1. isolated neutral Xe–Re diatomic system, in the lowest electronic state located: scalar-relativistic r2SCAN energy separation of the two lowest-lying electronic configurations found at an internuclear distance of 1.5 Å 0.65 eV, energy separation of the two lowest-lying electronic configurations found at an internuclear distance of 1.6 Å 0.53 eV, energy separation of the two lowest-lying electronic configurations found at an internuclear distance of 1.8 Å 0.30 eV, energy separation of the two lowest-lying electronic configurations found at an internuclear distance of 2 Å 0.03 eV, energy separation of the two lowest-lying electronic configurations found at an internuclear distance of 2.2 Å 0.34 eV, energy separation of the two lowest-lying electronic configurations found at an internuclear distance of 2.4 Å 0.57 eV
2. F-43m SiGe with [Sb_Ge] = 1.5×10²¹ cm⁻³ (6.25% of Ge sites), ordered alloy, neutral dopants in a periodic supercell, undoped r2SCAN lattice parameters, without SOC: HSE06 on r2SCAN geometries (remark: this method missed its lab check) theoretical Δ(EC − EV) on doping for the host-like band edges -0.059 eV
3. the reaction Si2* → 2 Si* on Al/Rh-terminated RhAl(110): RPBE//rev-vdW-DF2 (remark: an adsorbate's atoms are at most weakly bonded to each other) activation energy from the adsorbed reactant 0.11 eV
4. InGaZnO4 in P2/m, N on O's site, Ga and Zn ordered in rows, charge +1, spin 1, on the O site with 2 Ga and 2 Zn at a mean 1.99 Å, about Cs symmetry, nucleus: In with 6 O at 2.14 to 2.21 Å, 4.59 Å from the atom with the most spin, mean of 2 alike: HSE06 (remark: this charge is never the stable one; the isotropic part lacks core polarization) A(¹¹⁵In) principal value (smallest in magnitude) -11.0 MHz, ¹¹⁵In A-tensor principal component (middle in magnitude) -12.8 MHz, ¹¹⁵In hyperfine A-tensor eigenvalue with the largest absolute value -12.9 MHz
5. aluminum cluster (n = 6) on a bare GaAs(110) substrate, lowest-energy isomer identified, without surface reaction: rev-vdW-DF2 (remark: the same calculation in r2SCAN+rVV10 missed its lab check; the flat form isn't level) energy gain per atom on clustering of isolated adatoms (positive if clustering is favorable) 0.65 eV, formation energy per atom relative to the bulk metal 0.53 eV, Eb = (E_slab + n E_atom − E_cluster/slab)/n 2.81 eV, fragmentation energy into adsorbed clusters of 4 and 2 atoms 1.07 eV, fragmentation energy into adsorbed clusters of 3 and 3 atoms 1.37 eV
6. molybdenum silicide (MoSi2), step edge parallel to [1-11] between (110) terraces, C11b structure, unreconstructed, one layer high, from the vicinal (3 2 -1) surface with terraces 9.8 Å wide, lowest-energy edge termination in PBEsol at midway chemical potentials, whose least coordinated atom is Si with 5 neighbours, stoichiometric: r2SCAN+rVV10 on rescaled PBEsol geometries (remark: this method missed its lab check) step energy per repeat unit along the edge 500 meV, step line energy 110.8 meV/Å
7. triclinic ordered Hf0.5Zr0.5O2 in P-1, In_Zr, alloy with an ordered atomic arrangement: DD-RSH-CAM closest indium–oxygen distance, charge state +3 2.01 angstrom, In dopant offset from the lattice site at q = +3 0.74 angstrom, closest indium–oxygen distance, charge state +2 2.06 angstrom, In dopant offset from the lattice site at q = +2 0.32 angstrom, closest indium–oxygen distance, charge state +1 2.09 angstrom, In dopant offset from the lattice site at q = +1 0.23 angstrom
8. HfC in Fm-3m, Cu migration by the vacancy mechanism, on C's site, paired with a vacancy of C: optB86b-vdW on r2SCAN geometries (remark: the same calculation in r2SCAN missed its lab check) extrinsic diffusion activation energy (fixed vacancy concentration) 3.31 eV
9. monoclinic HfO2 in P21/c, Ta_i, net magnetization 1 μB (q = 0), 0 μB (q = -1): HISS (remark: the host also self-traps holes; such values missed their lab check) spectral width of the emission at T = 0 K (h⁺ capture, initial q = -1) 0.44 eV
10. gaseous SnMe3(NH2), name: amidotrimethyltin: B2GP-PLYP-D3(BJ)//ωB97X-D3(BJ) (remark: not checked against measurements; the ion is at best metastable) AEA -0.58 eV, vertical detachment energy of the anion 0.62 eV
11. single W adatom on the W_0.75Ni_0.25 surface alloy on W(110) (alloyed in the top layer only): r2SCAN+rVV10 (remark: not checked against measurements; the added element's arrangement is assumed) minimum activation energy for surface diffusion by hopping 1.564 eV, exchange diffusion barrier with a surface atom 1.634 eV
12. amorphous In-Ga-Zn oxide (In:Ga:Zn = 5:1:6), O atom (bonded to 1 In and 3 Zn; 3.38 Å from the defect) at interstitial H (charge +1; as a hydroxyl; nearest metals Zn at 2.5 Å, Zn at 2.6 Å, In at 2.7 Å, In at 3.0 Å and Zn at 3.3 Å): r2SCAN (remark: such values missed their lab check; a learned potential made the glass) ¹⁷O quadrupolar coupling constant C_Q 2.88 MHz, asymmetry parameter η of the electric field gradient tensor 0.74